DFT results

compound	space group	theory	result
GeTeS	P21/c	Boltzmann equation in r²SCAN+rVV10	coherence fraction κC/(κP + κC) at 300 K from r2SCAN BTE calculations 2.66 %; max/min LTC anisotropy at 300 K (DFT-r2SCAN + BTE) 2.54; r2SCAN BTE phonon thermal conductivity κph in the direction of poorest heat conduction at 300 K 1.24 W m-1 K-1; average relative linewidth ⟨Γ/ω⟩ at 300 K from the r2SCAN phonon Boltzmann equation 1.10 %; direction-averaged lattice thermal conductivity κL at 300 K from dispersion-corrected r2SCAN 2.12 W m-1 K-1
CdZnSeS	R3m, rhombohedral	Boltzmann equation in r²SCAN	coherence fraction κC/(κP + κC) at 300 K from r2SCAN BTE calculations 1.81 %; max/min LTC anisotropy at 300 K (DFT-r2SCAN + BTE) 1.08; r2SCAN BTE phonon thermal conductivity κph in the direction of poorest heat conduction at 300 K 5.44 W m-1 K-1; average relative linewidth ⟨Γ/ω⟩ at 300 K from the r2SCAN phonon Boltzmann equation 3.25 %; average lattice thermal conductivity at 300 K (r2SCAN) 5.58 W m-1 K-1
BiS2	C2/m, monoclinic	Boltzmann equation in r²SCAN+rVV10	coherence fraction κC/(κP + κC) at 300 K from r2SCAN BTE calculations 12.00 %; max/min LTC anisotropy at 300 K (DFT-r2SCAN + BTE) 3.52; lattice thermal conductivity along the least conductive direction at 300 K (dispersion-corrected r2SCAN) 0.72 W m-1 K-1; mode-averaged phonon linewidth normalized by frequency at 300 K in r2SCAN with van der Waals corrections 4.2 %; directionally averaged lattice thermal conductivity κL at 300 K from the r2SCAN phonon BTE 1.63 W m-1 K-1
Cu2AlBS4	I-4, tetragonal	Boltzmann equation in r²SCAN	coherence fraction κC/(κP + κC) at 300 K from r2SCAN BTE calculations 2.02 %; max/min LTC anisotropy at 300 K (DFT-r2SCAN + BTE) 1.19; lowest directional κL at 300 K (r2SCAN) 6.73 W m-1 K-1; average relative linewidth ⟨Γ/ω⟩ at 300 K from the r2SCAN phonon Boltzmann equation 2.00 %; directionally averaged lattice thermal conductivity κL at 300 K from the r2SCAN phonon BTE 7.17 W m-1 K-1
Ba3CeSe7	Imm2, orthorhombic	Boltzmann equation in r²SCAN+rVV10	coherence fraction κC/(κP + κC) at 300 K from r2SCAN BTE calculations 9.55 %; max/min LTC anisotropy at 300 K (DFT-r2SCAN + BTE) 1.46; r2SCAN BTE phonon thermal conductivity κph in the direction of poorest heat conduction at 300 K 1.13 W m-1 K-1; average relative linewidth ⟨Γ/ω⟩ at 300 K from the r2SCAN phonon Boltzmann equation 1.91 %; directionally averaged lattice thermal conductivity κL at 300 K from the r2SCAN phonon BTE 1.36 W m-1 K-1
CaHfN2	R-3m, rhombohedral	Boltzmann equation in r²SCAN	coherence fraction κC/(κP + κC) at 300 K from r2SCAN BTE calculations 1.44 %; max/min LTC anisotropy at 300 K (DFT-r2SCAN + BTE) 1.64; r2SCAN BTE phonon thermal conductivity κph in the direction of poorest heat conduction at 300 K 10.29 W m-1 K-1; mean phonon Γ/ω (r2SCAN, 300 K) 2.2 %; directionally averaged lattice thermal conductivity κL at 300 K from the r2SCAN phonon BTE 14.65 W m-1 K-1
romarchite (SnO)	-	Boltzmann equation in r²SCAN+rVV10	coherence fraction κC/(κP + κC) at 300 K from r2SCAN BTE calculations 2.28 %; average relative linewidth ⟨Γ/ω⟩ at 300 K from the r2SCAN phonon Boltzmann equation 4.13 %
Cd2SnSiAs4	I-4, tetragonal	Boltzmann equation in r²SCAN+rVV10	coherence fraction κC/(κP + κC) at 300 K from r2SCAN BTE calculations 1.24 %; max/min LTC anisotropy at 300 K (DFT-r2SCAN + BTE) 1.10; r2SCAN BTE phonon thermal conductivity κph in the direction of poorest heat conduction at 300 K 5.59 W m-1 K-1; average relative linewidth ⟨Γ/ω⟩ at 300 K from the r2SCAN phonon Boltzmann equation 1.27 %; directionally averaged lattice thermal conductivity κL at 300 K from the r2SCAN phonon BTE 5.96 W m-1 K-1
ThTi2O6	C2/c	Boltzmann equation in r²SCAN	coherence fraction κC/(κP + κC) at 300 K from r2SCAN BTE calculations 14.06 %; lattice thermal conductivity anisotropy κ_max/κ_min at 300 K (r2SCAN) 1.76; lowest directional κL at 300 K (r2SCAN) 3.18 W m-1 K-1; mean phonon Γ/ω (r2SCAN, 300 K) 3.0 %; directionally averaged lattice thermal conductivity κL at 300 K from the r2SCAN phonon BTE 4.24 W m-1 K-1
CdGaSbTe	R3m, rhombohedral	Boltzmann equation in r²SCAN+rVV10	coherence fraction κC/(κP + κC) at 300 K from r2SCAN BTE calculations 0.73 %; max/min LTC anisotropy at 300 K (DFT-r2SCAN + BTE) 1.26; r2SCAN BTE phonon thermal conductivity κph in the direction of poorest heat conduction at 300 K 5.85 W m-1 K-1; average relative linewidth ⟨Γ/ω⟩ at 300 K from the r2SCAN phonon Boltzmann equation 1.28 %; directionally averaged lattice thermal conductivity κL at 300 K from the r2SCAN phonon BTE 6.87 W m-1 K-1
AgZnGaTe3	Cm	Boltzmann equation in r²SCAN+rVV10	coherence fraction κC/(κP + κC) at 300 K from r2SCAN BTE calculations 2.15 %; max/min LTC anisotropy at 300 K (DFT-r2SCAN + BTE) 1.36; r2SCAN BTE phonon thermal conductivity κph in the direction of poorest heat conduction at 300 K 2.55 W m-1 K-1; average relative linewidth ⟨Γ/ω⟩ at 300 K from the r2SCAN phonon Boltzmann equation 2.18 %; directionally averaged lattice thermal conductivity κL at 300 K from the r2SCAN phonon BTE 2.94 W m-1 K-1
LaBiO4	C2/c, monoclinic	Boltzmann equation in r²SCAN	coherence fraction κC/(κP + κC) at 300 K from r2SCAN BTE calculations 7.09 %; max/min LTC anisotropy at 300 K (DFT-r2SCAN + BTE) 1.47; r2SCAN BTE phonon thermal conductivity κph in the direction of poorest heat conduction at 300 K 3.72 W m-1 K-1; mean phonon Γ/ω (r2SCAN, 300 K) 2.4 %; directionally averaged lattice thermal conductivity κL at 300 K from the r2SCAN phonon BTE 4.38 W m-1 K-1